Calculated properties

Crystal	Symmetry	Method	Remark	Enthalpy of formation [eV atom⁻¹]
ScAg5Si	P4/mmm	r2SCAN+SOC	-	0.1
BaLiSb	P6₃/mmc	HSE	-	-1.1
SiZn₄	I4̄2m	SOGGA	doubtful: it includes the strain energy of another functional's geometry	0.3
Cu₃Pt₂	C2/m	MACE-MPA-0 (machine-learned potential)	-	-0.1
Sb₂Sc₃	R3̄m	r2SCAN+rVV10	-	-0.8
Br₂INa	P6₃/mmc	GGA-PBEsol	-	-1.0
LaPtAsF	P4/nmm	r²SCAN	-	-2.1
IrNaTe₂	P3̄m1	r²SCAN	-	-0.6
AgBr₆Ca₂Li	R3	r²SCAN	-	-1.9
RhRuSnZn	F4̄3m	rev-vdW-DF2	-	-0.3
Zn2Ga2O5	R3m	LDA	doubtful: it includes the strain energy of another functional's geometry	-1.9
AlBNP	Pmm2	LDA	doubtful: it includes the strain energy of another functional's geometry	-0.5